First-principles data

Q: What does DFT (PBEsol) give for AlAsGaN (space group P3m1)?
A: The volume is 16.5 Å³/atom.